{"compound": "triclinic C₅H₁₀N₇NaO₂", "space_group": "P-1", "method": "r2SCAN+rVV10", "mh at 13° to [001] [m_e]": 3.5, "hole mass 8° off the bc-plane normal [m_e]": 7.1, "hole effective mass mh* at 15° from the b* axis [m_e]": 23}
{"compound": "triclinic C₄H₉Br₂NO₂Pb₂", "space_group": "P-1", "method": "r2SCAN+rVV10", "m*h (24° off [011]) [m_e]": 1.0, "hole effective mass at 17° from the a axis [m_e]": 1.6, "m*h (12° off [11−1]) [m_e]": 1.8}
{"compound": "monoclinic Bi₂SnS₄", "space_group": "C2/m", "method": "r2SCAN+rVV10", "effective hole mass along the ab-plane normal [m_e]": 0.48, "effective mass of holes in the b direction [m_e]": 0.50, "hole effective mass along the a axis [m_e]": 0.87}
{"compound": "monoclinic Cs₂CePu₂Se₆", "space_group": "C2/m", "method": "r2SCAN+rVV10", "effective mass of holes in the b direction [m_e]": 34, "hole effective mass along the a axis [m_e]": 40}
{"compound": "tetragonal CsGe₂Cl₅", "space_group": "I4/mcm", "method": "r2SCAN+rVV10", "basal-plane hole effective mass [m_e]": 3.4, "hole effective mass along c [m_e]": 18}
{"compound": "trigonal DyTm₂N₃", "space_group": "P-3m1", "method": "r²SCAN", "basal-plane hole effective mass [m_e]": 0.47, "hole effective mass along c [m_e]": 0.49}
{"compound": "tetragonal LaCdAsO", "space_group": "P4/nmm", "method": "r²SCAN", "basal-plane hole effective mass [m_e]": 0.33, "hole effective mass along c [m_e]": 1.6}
{"compound": "rhombohedral Cs₂KMo₃F₁₂", "space_group": "R-3m", "method": "r2SCAN+U", "basal-plane hole effective mass [m_e]": 3.0}
{"compound": "tetragonal NbP₂S₈", "space_group": "P-4n2", "method": "r²SCAN", "basal-plane hole effective mass [m_e]": 30, "hole effective mass along c [m_e]": 1.5}
{"compound": "triclinic C₁₀H₁₀N₄O₂S₂", "space_group": "P-1", "method": "r2SCAN+rVV10", "effective mass of holes at 7° to the b-axis [m_e]": 2.3, "hole effective mass at 10° from the a axis [m_e]": 11}
{"compound": "monoclinic SrSnV₂O₈", "space_group": "C2/c", "method": "r²SCAN", "effective mass of holes in the b direction [m_e]": 1.6, "mh at 10° to the (001) plane normal [m_e]": 8.1, "hole effective mass at 10° from the a axis [m_e]": 17}
{"compound": "YSc3O6", "space_group": "P21/m", "method": "r²SCAN", "mh at 32° to [001] [m_e]": 0.70, "effective mass of holes in the b direction [m_e]": 2.4, "hole mass 32° off the bc-plane normal [m_e]": 4.4}
{"compound": "trigonal NaTlTcBr₆", "space_group": "P-31c", "method": "r2SCAN+rVV10", "basal-plane hole effective mass [m_e]": 0.65, "hole effective mass along c [m_e]": 0.70}
{"compound": "orthorhombic NaLiSnBr₄", "space_group": "Imma", "method": "r2SCAN+rVV10", "hole effective mass along c [m_e]": 0.60, "hole effective mass along the a axis [m_e]": 2.0, "effective mass of holes in the b direction [m_e]": 2.8}
{"compound": "monoclinic C₁₂H₁₀CdCl₂N₆S₂", "space_group": "P2/c", "method": "r2SCAN+rVV10", "effective mass of holes in the b direction [m_e]": 2.5, "hole effective mass at 13° from the a axis [m_e]": 31}
{"compound": "NaLi2AuO2", "space_group": "Pnnm", "method": "r²SCAN", "hole effective mass along c [m_e]": 1.9, "effective mass of holes in the b direction [m_e]": 4.8, "hole effective mass along the a axis [m_e]": 15}